Calculated properties

reaction [Ti(C2H4NO2)2(OH)2](aq) ⇌ [TiO(C2H4NO2)2(OH)]⁻(aq) + H⁺(aq), ligand, in any protonation state: glycinate / LC-ωPBE-D3(BJ)/SMD//B3LYP-D4 with no outer waters and a literature proton hydration energy (remark: the same calculation in ωB97M-V/SMD missed its lab check; the method's mean absolute error on like measurements is 4.1 log units) / acidity constant pK_a at 25 °C 8.0
isolated Sb adatom on Ru(0001) at an A step (square microfacet) / transition-state theory on r2SCAN+rVV10 with PBEsol's prefactor (remark: this method missed its lab check on barriers; the slab's magnetism may be an artefact) / hopping rate per path for step descent at 25 °C 29000 s⁻¹ / hopping rate per path for step descent at 100 °C 1e+06 s⁻¹ / hopping rate per path for step descent at 250 °C 5.9e+07 s⁻¹ / hopping rate per path for step descent at 400 °C 5.6e+08 s⁻¹
α-quartz SiO2 (P3221), Ge on Si's site next to interstitial Li, charge 0, spin 1/2, about C1 symmetry, nucleus: O with 1 Si at 1.61 Å, 1 Li at 1.87 Å and 1 Ge at 1.88 Å, 1.88 Å from the atom with the most spin / r2SCAN on HSE06 geometries (remark: this charge is never the stable one; in a test radical the isotropic part was over 25% off the all-electron value) / Fermi contact hyperfine coupling a_iso of ¹⁷O -24.3 MHz / anisotropic ¹⁷O hyperfine coupling constant b (A∥ = a + 2b) -1.92 MHz
Zn on Al's site near the interface of amorphous Al2O3 on amorphous InGaZn4O7, 0.9 Å into the amorphous Al2O3 from interface 2, at a site bonded to 5 O / hybrid DFT (HSE06) (remark: one site in one model; the glass itself may hold the carrier; involves a charge at which the stack's own anions bond to each other; not converged with the cell's size; this method missed its lab check; includes rebonding) / configuration coordinate displacement ΔQ for the +1/0 transition 8.6 amu^½ Å
Ga vacancy (V_Ga) near the interface of an a-HfO2 film on a-InGaZnO4, d_int = 1.0 Å (in a-InGaZnO4, from interface #1) / hybrid DFT (HSE06) (remark: one site in one model; a metastable level; the glass itself may hold the carrier; the defect moves or rebonds away from this site; this method missed its lab check) / thermodynamic charge-state transition energy (-2/-3) measured from the valence band top of amorphous InGaZnO4 1.87 eV
Si2CN4 (Aea2), Er on C's site / r2SCAN with HSE06 band edges (remark: an unsure finite-size correction; the host's gap may be too narrow; this method missed its lab check; 4f levels left out) / (3+/2+) charge transition level above the VBM 1.01 eV / (3+/2+) charge transition level below the CBM 4.76 eV
ligand redistribution GaHF2(g) + BH3(g) → GaH2F(g) + BH2F(g) / ωB97X-D3(BJ) / distance between the newly bonded Ga and H atoms in the first product 1.55 Å / Mayer bond order of the new Ga-H bond in the first product 0.96 / net atomic charge of Ga in the first product by Hirshfeld partitioning 0.54 e / r_B–F (new bond in product 2) 1.32 Å / second-product Mayer bond order for the newly created B–F bond 1.21 / Hirshfeld charge on B in the second product 0.26 e
adsorbate-free Cu(100), C atom (bonded to H, 2 C and Hf; one of 5 alike) of intact adsorbed HfCp(NMe2)3, at a coverage of 0.99/nm² / r2SCAN ΔSCF on r2SCAN+rVV10 geometries (remark: not checked against measurements; the hole is probably overscreened in this small cell; a charge-transfer final state, so the main line may lie higher) / core-level C 1s binding-energy shift (relative to C bonded to H, 2 C and Hf in gaseous HfCp(NMe2)3, after adding the adsorbate-free surface's work function) 0.15 eV / final-state (screening) part of the C 1s shift (relative to C bonded to H, 2 C and Hf in gaseous HfCp(NMe2)3, after adding the adsorbate-free surface's work function) -1.64 eV
amorphous 2:1:3 indium-gallium-zinc oxide, Zn atom (bonded to 3 O and 1 H; to 4 O without the defect; 1.68 Å from the defect) at an O vacancy holding one H (charge -1; as H on metal; the missing O was bonded to 1 In and 3 Zn; nearest metals In at 1.6 Å, Zn at 2.0 Å, Zn at 2.0 Å, Zn at 2.2 Å and Zn at 3.1 Å) / DFT (r2SCAN) (remark: not checked against measurements; a learned potential made the glass; it may ionize in a larger cell; metals trap two of the electrons, and in HSE06 such forms are almost never as stable as charge +1; without the cell's charged background, about 0.2 eV higher per unit of positive charge; with the core hole its sign may differ) / initial-state Zn 1s core-level shift (CLS) from the mean Zn binding energy in the defect-free film 0.47 eV / change in the atom's initial-state Zn 1s binding energy on introducing the defect 0.00 eV
MoP (P-6m2), point defect Sc(Mo) / RPBE on r2SCAN geometries (remark: not checked against measurements) / Sc impurity formation energy, referenced to bulk Sc and bulk Mo -0.52 eV
shorted MIM capacitor with a wurtzite AlN(0001) dielectric and Pt(111) electrodes, 8 cation planes thick, fcc Pt strained to fit the film, abrupt single-domain model, with 1/3 H added for each outermost cation at its top interface, polarized away from the top interface / PBEsol with a finer k-mesh on r2SCAN+rVV10 geometries (remark: the same calculation in HSE06 missed its lab check; an electrode reconstructed) / electron barrier height for polarization directed away from the interface 2.90 eV / electron injection barrier at the electrode to which the polarization points 2.99 eV / hole injection barrier at the electrode from which the polarization points away 1.33 eV / hole SBH at the interface on the head side of the polarization vector 1.24 eV
amorphous Al2O3 film on amorphous In3GaZn2O8, O atom (bonded to 2 Al at 1.82 to 1.91 Å, 1 In at 2.16 Å and 1 Zn at 2.18 Å; 2.5 Å from the defect's centre; 0.6 Å into the amorphous Al2O3 from the interface) at an O vacancy (charge +2; 0.4 Å into the amorphous Al2O3 from the interface) in a stack / PBEsol ΔSCF on HSE06 geometries (remark: atoms' shifts narrowly missed their lab check; one small model of the interface; includes a wider rearrangement of the stack) / defect-induced shift in the O 1s binding energy of the same atom 0.42 eV / initial-state term of ΔE_B(O 1s) relative to the same atom in the defect-free model 0.52 eV / final-state (screening) contribution to the O 1s binding energy shift relative to the same atom in the defect-free structure -0.10 eV
Si(100)-(2×1) with every dimer capped by one NH2 and one H, the NH2 groups aligned on one side of the row, S atom (in F4S, which has no bond to the surface; bonded to 4 F) of reacted SF6 (split into F4S (with no bond to the surface) and 2 × F (on Si)), at a coverage of 0.85/nm² / PBEsol ΔSCF on r2SCAN+rVV10 geometries (remark: its lab check passed, but had no case like this; other products may be lower; less sure, as electrons probably drifted into a level that the hole pulls down; a charge-transfer final state, so the main line may lie higher) / S 2p3/2 BE (vs. E_vac of the adsorbate-free surface, one-point calibration to experiment) 173.88 eV
amorphous InGaZnO4 with a surface OH density of 6.9 nm⁻², band of the Si-O stretch of OH bonded to Si (mixed with the Si-O stretch of O bonded to Ga and Si; one mode per cell) at the reacting site after the step O-Si(SiCl3)Cl2* + H2O → O-Si(SiCl3)Cl(OH)* + HCl (earlier: Si2Cl6 binds at O-H and loses Cl as HCl; SiCl3 = trichlorosilyl), A_cell = 1.2 nm² / DFT (PBEsol) (remark: such values missed their lab check in r2SCAN+rVV10; one small patch, and a learned potential made the glass; another conformer than in r2SCAN+rVV10; the product may have lower forms) / harmonic frequency 923 cm-1
pristine (110) face of NiAl, ordered monolayer of the carboxylic acid C7H5F9O2 (R-COOH → RCOO* + ½ H2, R = 1H,1H,2H,2H-perfluorohexyl), 2.47 × 10¹⁴ molecules/cm², 2 per cell / r2SCAN+rVV10 on rev-vdW-DF2 geometries (remark: not checked against measurements) / energy change per molecule on reaction of the gas with the uncoated surface (negative if energy is released) -1.95 eV / surface work function prior to functionalisation 4.85 eV
InP (F-43m), O on P's site at the In core of the perfect 60° dislocation, Burgers vector 1/2⟨110⟩, line along ⟨110⟩, glide plane (111), core structure: glide set, with a 5/7 ring and a single period, one defect per 16.7 Å of line / DFT (r2SCAN) (remark: not checked against measurements; includes the potential of a charged line, which depends on the cell) / charge transition level ε(+1/0) at the dislocation core, relative to the bulk VBM 0.52 eV / charge transition level ε(0/-1) at the dislocation core, relative to the bulk VBM 0.70 eV